Task: estimate the r2SCAN meta-GGA result for TaPd₉Al₂ (#123).
Answer: nearest-neighbour Pd–Al distance 2.68 angstrom, minimum Pd–Pd interatomic distance 2.74 angstrom and nearest-neighbour Ta–Pd distance 2.74 angstrom

Q: What does r2SCAN meta-GGA give for Y4Au10Cd3 (Cmce)?
A: The minimum Au–Au interatomic distance is 2.75 angstrom, the nearest-neighbour Au–Cd distance is 2.84 angstrom and the nearest-neighbour Y–Au distance is 2.88 angstrom.

Q: What does r2SCAN+U give for Sr₂Cu₂TeO₆Br₂ (#14)?
A: The nearest-neighbour Te–O distance is 1.92 angstrom, the nearest-neighbour Cu–O distance is 1.94 angstrom, the nearest-neighbour Sr–O distance is 2.48 angstrom and the nearest-neighbour Cu–Br distance is 2.99 angstrom.

Q: What does r2SCAN meta-GGA give for In₆Ga₅ (#12)?
A: The minimum Ga–Ga interatomic distance is 2.67 angstrom and the nearest-neighbour In–Ga distance is 2.83 angstrom.

Q: What does r2SCAN+rVV10 give for BaAg₂Sb₂ (#129)?
A: The nearest-neighbour Ag–Sb distance is 2.72 angstrom and the nearest-neighbour Ba–Sb distance is 3.63 angstrom.

Q: What does r2SCAN+rVV10 give for Tl₂CuHgI₆ (#12)?
A: The nearest-neighbour Cu–I distance is 2.63 angstrom, the nearest-neighbour Hg–I distance is 2.66 angstrom and the nearest-neighbour Tl–I distance is 3.46 angstrom.

Task: estimate the r2SCAN+rVV10 result for RbTlCu2Br4 (I222).
Answer: nearest-neighbour Cu–Br distance 2.26 angstrom, nearest-neighbour Tl–Br distance 3.30 angstrom and nearest-neighbour Rb–Br distance 3.36 angstrom

Task: estimate the r2SCAN meta-GGA result for NbIr₃Ga₂ (#123).
Answer: nearest-neighbour Ir–Ga distance 2.59 angstrom and nearest-neighbour Nb–Ir distance 2.82 angstrom

Q: What does r2SCAN meta-GGA give for Ca₃AlN₃ (#176)?
A: The nearest-neighbour Al–N distance is 1.83 angstrom and the nearest-neighbour Ca–N distance is 2.39 angstrom.

Task: estimate the r2SCAN meta-GGA result for Ti3Fe5 (P4/mmm).
Answer: minimum Fe–Fe interatomic distance 2.49 angstrom and nearest-neighbour Ti–Fe distance 2.58 angstrom

Q: What does r2SCAN meta-GGA give for Np₂Mo₃Si₄ (#14)?
A: The minimum Si–Si interatomic distance is 2.50 angstrom, the nearest-neighbour Mo–Si distance is 2.54 angstrom and the nearest-neighbour Np–Si distance is 2.84 angstrom.

Q: What does r2SCAN meta-GGA give for Ba₂Zn₄In₃Al (#115)?
A: The nearest-neighbour Zn–Al distance is 2.75 angstrom, the nearest-neighbour Zn–In distance is 2.75 angstrom and the nearest-neighbour Ba–In distance is 3.56 angstrom.